Computed values

formula; symmetry; system; method; calculated band gap [eV]; observed
Zn3BeS2TeSe; Amm2, No. 38; -; rSCAN; 1.9; -
tellurium dioxide (TeO2); C2, No. 5; +3% biaxial strain parallel to (100); LMBJ; 4.2; unstrained TeO2 (P41212): optical gap = 3.5 eV
InScPbCa; F-43m, No. 216; -; HSE06 hybrid DFT; 0.0; -
CuRhZrSc; F-43m, No. 216; +0.75% biaxial strain parallel to (001); HSE06 hybrid DFT; 0.0; -